Calculated properties

crystal	symmetry	theory	result
CoCaGeO4	Pnma, #62	r2SCAN+U	electron density of states mass 0.28 m_e; effective density of conduction states at 300 K 3.6e+18 per cm³; distance to the next conduction band of its spin 0.41 eV; distance to the conduction bottom of the other spin 0.07 eV; hole mass 2.8 m_e; hole density of states mass 2.2 m_e
Sb2O2S	P2_1/m, #11	r2SCAN+rVV10	electron density of states mass 3.1 m_e; effective density of conduction states at 300 K 1.4e+20 per cm³; distance to the next conduction band 0.53 eV; hole mass 3.7 m_e; hole density of states mass 5.8 m_e; effective density of valence states at 300 K 3.5e+20 per cm³
Zn5Te4S	Imm2, #44	r2SCAN+rVV10	electron density of states mass 0.15 m_e; effective density of conduction states at 300 K 1.4e+18 per cm³; distance to the next conduction band 1.05 eV; hole mass 0.37 m_e; hole density of states mass 0.91 m_e; effective density of valence states at 300 K 2.2e+19 per cm³
BaMg2As2O8	R-3, #148	DFT (r2SCAN)	electron density of states mass 0.45 m_e; effective density of conduction states at 300 K 7.7e+18 per cm³; distance to the next conduction band 1.66 eV; hole mass 3.2 m_e; hole density of states mass 5.1 m_e; effective density of valence states at 300 K 2.9e+20 per cm³